Within DFT-r2SCAN, In substituting for Zn in CaCu8Zn4 intermetallic [C2/m, no. 12] (on 1 of 8 sublattice sites) is found to have a cell parameter a of 9.928 Å, a unit cell dimension b of 8.572 Å, a lattice constant c of 4.960 Å, an average distance from the dopant site to its 10 nearest neighbors of 2.644 Å and a per-atom volume change ΔV/V0 of 2.872 %. A neutral Cd vacancy (site 2 of 2) in CdSbO3 [R3, no. 146] (30 atoms/cell) was studied in HSEsol, where its calculated widest gap in the density of states around EF equals 0.662 eV and its calculated energy gap between occupied and unoccupied states equals 0.000 eV. Within DD-RSH-CAM, Ba2GeO2Te2 [P2_1/m, no. 11] is found to have a calculated widest gap in the density of states around EF of 2.152 eV and a calculated energy gap between occupied and unoccupied states of 2.152 eV. Within DFT-HSE06, the (010) surface of Pt2B (platinum boride) [Pnnm, no. 58] (d_slab = 13.9 Å) is found to have a calculated VBM–CBM gap of 0.00 eV. Cu substituting for Ge in chalcopyrite CdGeAs2 (on 1 of 8 sublattice sites) was studied in DFT-HSE06 (remark: doubtful: it includes the strain energy of another functional's geometry), where its substitution energy equals 2.17 eV. Within GFN1-xTB (tight binding), Ga4PAs2Sb [I-4, no. 82] is found to have an average volume per atom of 24.7 A^3/atom. Within DFT-PBEsol, the (11-20) surface of K4HgP2 (potassium mercury phosphide) [R-3m, no. 166] (d_slab = 5.6 Å) is found to have a surface energy of 0.25 J/m². an Y5GeTe4(001) slab [I4/m, no. 87] (d_slab = 12.0 Å) was studied in DFT-PBEsol, where its WF equals 3.21 eV. Within DFT-r2SCAN, a neutral Si vacancy (next to 1 Ir and 8 Ni) in IrNi3Si2 (iridium nickel silicide) [Pmc2_1, no. 26] (24 atoms/cell) is found to have an average displacement of first-nearest-neighbor atoms away from the defect site of 0.006 Å and a greatest distance moved by any host atom of 0.211 Å. The (100) surface of Ta2PtPd4 [C2/m] (8.9 Å film) was studied in DFT-PBEsol, where its DOS near EF (about ±0.2 eV) equals 0.646 states/eV per atom. Ce substituting for Sr in B1 SrO (on 1 of 16 sublattice sites) was studied in DFT-PBEsol (remark: doubtful), where its substitution energy equals 0.52 eV. Within DFT-HSE06, a neutral Ga-on-Te antisite defect in MgGaAlSe3Te [P1, no. 1] (35 atoms/cell) is found to have a calculated widest gap in the density of states around EF of 1.276 eV, a calculated energy gap between occupied and unoccupied states of 1.276 eV, a net spin magnetic moment per cell of 1 μB and a highest spin moment of any atom of 0.212 μB. Within r2SCAN+SOC, the (100) surface of Nb2Ti3C5 [C2/m] (4.4 Å film) is found to have a DOS near EF (about ±0.2 eV) of 0.577 states/eV per atom. The (100) surface of CaCu4Zn4 [I4/m] (8.2 Å film) was studied in HSE03, where its DOS near EF (about ±0.2 eV) equals 0.307 states/eV per atom. As substituting for P (site 2 of 2) in Ga3Al2P3Sb2 [Cm, no. 8] (on 1 of 9 sublattice sites) was studied in DFT-HSE06, where its calculated widest gap in the density of states around EF equals 1.031 eV and its calculated energy gap between occupied and unoccupied states equals 1.031 eV. Pb substituting for In in Hf2TiInC [P2/m] (1 in 6) was studied in PET-OMat-S (machine-learned potential), where its substitution energy equals 0.72 eV. Within r2SCAN+D3(BJ), a freestanding sheet of O3-CoO2 (4-layer-thick film) is found to have a cleaving energy of 0.37 J/m². Within MACE-MPA-0 (machine-learned potential), Zn substituting for Pb (site 2 of 2) in Pb3O4 (lead oxide) [Pbam, no. 55] (on 1 of 12 sublattice sites) is found to have a substitution energy of 0.08 eV. A neutral Zn vacancy in Cu2ZnI4 (copper zinc iodide) [P-42m, no. 111] (28 atoms/cell) was studied in DFT-r2SCAN, where its average displacement of first-nearest-neighbor atoms away from the defect site equals -0.053 Å and its greatest distance moved by any host atom equals 0.104 Å. Zn substituting for Ga (site 4 of 4) in Ga4Al2P3Sb3 [P3m1, no. 156] (on 1 of 12 sublattice sites) was studied in DFT (LDA) (remark: doubtful), where its net spin magnetic moment per cell equals 0.000 μB and its highest spin moment of any atom equals 0.000 μB. In3GaB4As6Sb2 [P1, no. 1] was studied in r2SCAN+D3(BJ) (remark: doubtful: it includes the strain energy of another functional's geometry), where its E_form equals 0.08 eV atom⁻¹. Within TASK, the (11-20) surface of RbTlI2 [R3m] (14.7 Å film) is found to have a calculated VBM–CBM gap of 4.85 eV. The (100) surface of Ta7Nb intermetallic [I4/mmm, no. 139] (d_slab = 9.3 Å) was studied in DFT-r2SCAN, where its surface energy equals 2.52 J/m². The (10-10) surface of RhIn2 intermetallic [P-62m, no. 189] (d_slab = 12.8 Å) was studied in N12, where its WF equals 3.77 eV.